Computed values

At the DFT (r2SCAN) level, an O atom (bonded to 1 In, 1 Ga and 1 Zn; to 2 In, 1 Ga and 1 Zn without the defect; 3.47 Å from the defect) at an O vacancy holding two H (charge 0; as two H on metals; the missing O was bonded to 3 In and 1 Ga; nearest metals Ga at 1.9 Å, In at 2.3 Å, In at 2.4 Å, In at 2.8 Å and In at 3.6 Å) in reduced-density amorphous InGaZnO₄ (ρ = 5.53 g cm⁻³) (remark: such values missed their lab check; a learned potential made the glass; includes a lasting rearrangement of the glass) shows a ¹⁷O quadrupolar coupling constant C_Q of 3.51 MHz and a ηQ of 0.67.